## m-HfO2, complex of S replacing O and W replacing Hf, charge +1, spin 1/2, on the O site with 4 Hf at a mean 2.20 Å, about C1 symmetry, nucleus: W with 6 O at 1.86 to 2.37 Å and 1 S at 2.27 Å, part of the defect and with the most spin
HSE06 results
remark: transition-metal guests' couplings missed their lab check; much of the isotropic part may be the PAW potential's error; the PAW potential made test molecules' isotropic parts too large; the orbital term is left out, and may be large; the isotropic part lacks core polarization; in a test radical the isotropic part was over 25% off the all-electron value
principal ¹⁸³W hyperfine value (smallest in size): -96.0 MHz
principal ¹⁸³W hyperfine value (middle in size): -190 MHz
principal ¹⁸³W hyperfine value (largest in size): -206 MHz